Computed values

- α-quartz SiO2(0001) with 9.7 geminal silanols per nm², reaction O-H* + WF6 → O-WF5* + HF (first ligand exchange), slab area 1.44 nm² per cell: HSE06-D3(BJ)//r2SCAN+rVV10 (remark: not checked against measurements) E_ads before reaction (negative = bound) -0.32 eV, net energy change from isolated reactants to isolated products 0.24 eV, energy of the separated products relative to the separated reactants for the best site identified 0.22 eV, reaction energy ΔE from non-interacting reactants to adsorbed products, desorption not included 0.52 eV, gaseous product desorption energy -0.28 eV